Simulation summary

monoclinic Y3Pt4Ge6 (P21/m, no. 11) was studied in r2SCAN meta-GGA, where its Y 4d projected DOS at the Fermi level (states/eV per Y atom) equals 0.45, its Pt 5d projected DOS at the Fermi level (states/eV per Pt atom) equals 0.21, its Ge 4s projected DOS at the Fermi level (states/eV per Ge atom) equals 0.055 and its Ge 4p projected DOS at the Fermi level (states/eV per Ge atom) equals 0.27.
orthorhombic W3Mo2Cr (Cmmm, no. 65) was studied in r2SCAN meta-GGA, where its W 5d projected DOS at the Fermi level (states/eV per W atom) equals 0.25, its Mo 4d projected DOS at the Fermi level (states/eV per Mo atom) equals 0.47 and its Cr 3d projected DOS at the Fermi level (states/eV per Cr atom) equals 0.72.